First-principles data

Task: estimate the rev-vdW-DF2 result for bilayer α-In2Se3 (tetrahedral sides facing away from each other) sliding from AbBcA BaCcB to AbBcA CbAaC stacking (under a normal load of 1 GPa, stacking sequence read from the bottom, uppercase = anion) (remark: not checked against measurements; a layer's own planes slip at some shifts, so it may keep its form only by symmetry; sensitive to the choice of valence shells).
Answer: interlayer shear strength 548 MPa

Q: What does LDA on r2SCAN+rVV10 geometries give for an isolated slab with 6 metal-atom layers built from bulk non-polar Pbcn HfO2 in the (001) orientation (indexed with a = 4.9 Å, b = 5.7 Å, c = 5.2 Å, coverage of 2 H2O per 28 Å² on each surface) (remark: the same calculation in r2SCAN+rVV10 missed its lab check)?
A: The surface energy γ (mean of both faces, relative to the crystal and free H2O at 0 K) is -0.6 J/m^2 and the total-energy change on adsorption per H2O added to the pristine slab (negative if stabilizing) is -2.165 eV.